Calculated properties

We ran r2SCAN+rVV10 with PBEsol's Born charges and ε∞ on La-doped rutile TiO2 with 2 La replacing Ti and 1 O vacancy per 8 formula units (lowest arrangement found, (001) film at -2% biaxial strain, space group P1, the ideal rutile cell's axes a ≤ b, single domain at 0 K and fixed strain) (remark: this method missed its lab check; the rutile cell is partly reconstructed; undoped rutile TiO2 comes out much too soft) and found that its large-signal εr (E ⊥ film plane, ±1 MV/cm) is 25.7, its change in out-of-plane polarization from 0 to 1 MV/cm is 2.19 μC/cm2 and its stored energy density U (E = 1 MV/cm, out of plane) is 1.09 J/cm³.

We ran LDA on a rutile (101) TiO2/SiO2 SL (2 and 2 cation planes in turn, stress-free, space group P21/c, the ideal rutile cell's axes, single domain at 0 K and fixed strain) (remark: the same calculation in r2SCAN+rVV10 missed its lab check; undoped rutile TiO2 comes out much too soft) and found that its dielectric constant κ normal to the layers, averaged over the field range ±1 MV/cm is 22.2, its field-induced out-of-plane polarization at 1 MV/cm is 1.87 μC/cm2 and its Wst (1 MV/cm, E ⊥ layers) is 0.94 J/cm³.

We ran r2SCAN+rVV10 with PBEsol's Born charges and ε∞ on rutile TiO2 with 1 Ga for Ti and 1 V for Ti in 8 formula units (lowest arrangement found, stress-free, space group P1, the ideal rutile cell's axes a ≤ b, single domain at 0 K and fixed strain) (remark: this method missed its lab check; the cell is polar, so this may be a frozen ferroelectric's response; undoped rutile TiO2 comes out much too soft) and found that its dielectric constant along c between fields of ±1 MV/cm is 67.2, its induced polarization P_ind at E = 1 MV/cm (along c, stiffer polarity) is 5.85 μC/cm2, its charged energy density at 1 MV/cm along c, in the less polarisable sense is 2.92 J/cm³, its induced polarization at 1 MV/cm in the softer direction along the c axis is 5.86 μC/cm2 and its dielectric energy storage density at 1 MV/cm along the more polarizable of the +c and −c directions is 2.94 J/cm³.

We ran LDA on a perovskite SrTiO3 supercell of 8 formula units with 2 Ti replaced by Sc and 1 O removed (lowest arrangement found, stress-free, space group Pm, pseudocubic axes a ≤ b ≤ c, single domain at 0 K and fixed strain) (remark: the same calculation in r2SCAN+rVV10 missed its lab check; the cell is polar, so this may be a frozen ferroelectric's response; its symmetry isn't settled; omits the quantum motion that keeps real SrTiO3 non-polar) and found that its differential permittivity along b averaged over fields from −1 to +1 MV/cm is 133, its P(1 MV/cm) − P(0) along b is 11.65 μC/cm2 and its stored energy density at 1 MV/cm along the b axis is 3.93 J/cm³.